{"formula": "Cu2MgTiS4", "sg": "I-42m", "xc": "r²SCAN", "effective mass of electrons [m_0]": 1.00}
{"formula": "KTlB2Cl8", "sg": "R-3", "xc": "r2SCAN shifted to the HSE06 gap with spin–orbit coupling", "n∞": 1.75, "electronic part of the relative permittivity (εel)": 3.07, "real refractive index (589 nm)": 1.78, "Δn (long-wavelength limit)": 0.001, "birefringence value (Δn) at λ = 589 nm": 0.000, "Abbe number": 40}
{"formula": "ordered La3AsTe0.5S1.5", "sg": "C2/m", "xc": "r2SCAN+rVV10", "product of resistivity and electron mean free path along the least favourable axis [×10⁻¹⁶ Ω m²]": 29.9}
{"formula": "Ba3P2O", "sg": "Pbam", "xc": "r2SCAN+rVV10", "effective mass of electrons [m_0]": 1.10}
{"formula": "V2Co2GaSb", "sg": "I-42d", "xc": "r²SCAN", "energy above the hull (EAH) [meV/atom]": 82, "atomization energy per atom [eV/atom]": 4.25, "mass density [g/cm³]": 7.66, "SOC-corrected formation energy [eV/atom]": -0.221}
{"formula": "Sr3PdIn3", "sg": "C2/m", "xc": "r²SCAN", "free-carrier plasma frequency [eV]": 3.15, "rms band velocity at the Fermi level [×10⁵ m/s]": 4.74, "product of resistivity and mean free path [×10⁻¹⁶ Ω m²]": 25.9, "smallest principal plasma frequency [eV]": 1.73, "ωp,max [eV]": 4.74, "product of resistivity and electron mean free path along the most favourable axis [×10⁻¹⁶ Ω m²]": 12.7}
{"formula": "Ag5SbSe5", "sg": "C2/m", "xc": "r²SCAN", "calculated bandgap energy [eV]": 0.0}
{"formula": "Ba7TeSe5", "sg": "Cmcm", "xc": "r2SCAN+rVV10", "number of interstitial electrons per formula unit": 0.23}